Calculated properties

Hf6AuAs2 [P-62m], (10-10) surface, 12.8 Å film
functional: MACE-MPA-0 (machine-learned potential)
specific surface energy: 1.4 J/m2

MgHgSe2 [Pna21], (100) surface, 11.1 Å film
functional: HSE
specific surface energy: 0.3 J/m2

RbFeMo2O8 [P-3], (10-10) surface, 4.9 Å film
functional: MACE-MPA-0 (machine-learned potential)
remark: not the ground state
specific surface energy: 0.3 J/m2

PtAg3Zn4 [P4/mmm, no. 123], (110) slab, 8.2-Å-thick slab
functional: r²SCAN
specific surface energy: 1.1 J/m2